DFT results

crystal; symmetry; system; functional; remark; result
La5Y3Sb8; R-3m; -; PET-OMAD-S+D3(BJ) (machine-learned potential); -; formation energy -1.1 eV/atom
Ta4Ni3; P6/mmm; -; HSE06 hybrid DFT; without LO-TO splitting; highest zone-center phonon frequency 330 cm-1
RhCuF6; C2/m; C2/m order with 100% unlike pairs; rVV10; -; net magnetic moment 0.2 μB/atom
Ti2Zr2Se7Te; Pm; -; vdW-DF; -; density of states within about 0.4 eV of the Fermi level 0.294 states/eV per atom
TiNbSn2As2; P4mm; (001) plane strained biaxially by +4.5%; DFT (PBEsol); -; calculated band gap 0.0 eV
Pr2ZrO2; I4/mmm; -; MS1; -; calculated band gap 0.0 eV
Ruddlesden-Popper strontium orthostannate; I4/mmm; 6 GPa; LAK; -; hole mass (harmonic mean over directions) 1.375 m_e
Ba2Zn2In; C2/c; -; r2SCAN meta-GGA; -; "density 5.579 g/cm³; mean distance to the nearest neighbour 3.038 Å; lattice constant b 6.547 Å; β of the conventional cell 103.3 °"
α-cristobalite-like CO2; P41212; -; WC; -; mean electron effective mass 0.93 m_e
ordered In0.5Al0.5P0.5Sb0.5; P3m1; -; SevenNet-l3i5 (machine-learned potential); -; formation energy -0.2 eV/atom
B4NP2As; P3m1; at 5 GPa; optB88-vdW; -; volume 11 Å³/atom
Au3AgIn3Bi2; C222_1; -; HSE06 hybrid DFT; -; formation energy -0.1 eV/atom